| Compound | Case | Functional | Remark | Result |
|---|---|---|---|---|
| the reaction (EtCp)* → cyclo[C(CHCH3)CHCHCHCH]* + H* on Co(0001) | - | optB88-vdW//rev-vdW-DF2 | not checked against measurements | reaction energy at infinite separation of the adsorbed species -0.15 eV |
| SiH2N(C(CH3)(NCH3))(CH3)* → SiHN(C(CH3)(NCH3))(CH3)* + H* on the Co/Si-terminated CoSi(100) surface | - | optB88-vdW//rev-vdW-DF2 | not checked against measurements | reaction energy at infinite separation of the adsorbed species 0.48 eV |
| a-HfO2 with an OH site density of 6.7 sites/nm² | reaction SiH4 → SiH3* + H*, 1.19 nm² periodic slab model | r2SCAN+rVV10 | not checked against measurements; one patch of a glass that a learned potential made; other bonds change too | reaction energy to the adsorbed products, relative to the separated reactants 0.28 eV |
| the reaction Ni(CH3CH(CH3)NC(CH2)NCH(CH3)CH3)(iPr-amd)* → Ni(iPr-amd)* + CH3CH(CH3)NC(CH2)NCH(CH3)CH3* on Si-terminated NiSi2(111) | iPr-amd: N,N'-diisopropylacetamidinate | r2SCAN+rVV10//rev-vdW-DF2 | this method puts whole depositions too far uphill | reaction energy at infinite separation of the adsorbed species -1.52 eV |
| bare W(110) | reaction [C2H5O]* + HfCl4 → Cl* + [C2H5O]HfCl3 at a full inhibitor layer of ethanol (bound by EtOH → C2H5O* + ½ H2; 6.7 per nm²), 1.48 nm² cell | r2SCAN+rVV10 | not checked against measurements; the separated products may be too high | reaction energy from the separated reactants to the separated products -0.57 eV |
| bare Mo(110) slab | reaction MoCl5 → MoCl4* + Cl* at a full inhibitor layer of acetone (bound by acetone → C3H5O* + ½ H2; 4.6 per nm²), 1.54 nm² periodic slab model | r2SCAN+rVV10 | not checked against measurements; the inhibitors move aside, over an unknown barrier | reaction energy to the adsorbed products, relative to the separated reactants -1.82 eV |
| bare Ru(0001) slab | reaction Hf(OtBu)4 → C16H35HfO4* + H* (by C-H scission; Hf(OtBu)4 = tetrakis(tert-butoxo)hafnium) at a full inhibitor layer of ethanol (bound by EtOH → C2H5O* + ½ H2; 5.7 per nm²), less one molecule per cell,, 1.57 nm² periodic slab model | optB88-vdW//r2SCAN+rVV10 | not checked against measurements; the inhibitors move aside, over an unknown barrier | reaction energy to the adsorbed products, relative to the separated reactants -0.50 eV |
| (101) surface of α-cristobalite SiO2 with a single-silanol density of 4.9 nm⁻² | etch step (*O)3SnF + HF(g) → (*O)2SnF2···*OH (HF adding across the Sn-O back bond; Sn in place of the reacting Si atom), lateral cell size: 1.63 nm² | HSE06-D3(BJ)//r2SCAN+rVV10 | not checked against measurements | relative energy of the product (separated reactants = 0) -0.71 eV |
| dissociation of adsorbed CH4 into adsorbed CH3 and H on CHC-precovered Rh(111) (4.0 CHC per nm²) | periodic surface cell of 1.01 square nanometres | rev-vdW-DF2 | not checked against measurements; the surface itself rearranges; the layer rearranges into a lower form than its reference | reaction energy at infinite separation of the adsorbed species 0.17 eV |
| the reaction AlH2(acac)* → AlH(acac)* + H* on Cu(111) | acac: acetylacetonate | rev-vdW-DF2 | this method puts whole depositions too far uphill | reaction energy at infinite separation of the adsorbed species -0.27 eV |
| reaction AlH3(N(CH3)3)* → AlH2(N(CH3)3)* + H* on Al-terminated θ-CuAl2(001) | - | r2SCAN+rVV10//rev-vdW-DF2 | this method puts whole depositions too far uphill | reaction energy at infinite separation of the adsorbed species 0.43 eV |
| biaxially strained GaN(10-10) (+3.0% in plane, otherwise clean) | reaction CH3* + H* → CH4(g) (recombinative desorption) at two bonded surface atoms (Ga-CH3 and N-H), 1.40 nm² simulation cell | RPBE//r2SCAN+rVV10 | not checked against measurements | reaction energy including product desorption 1.07 eV; energy of reaction to the adsorbed products (desorption not included) 1.18 eV; ΔE_des of the gaseous product -0.11 eV |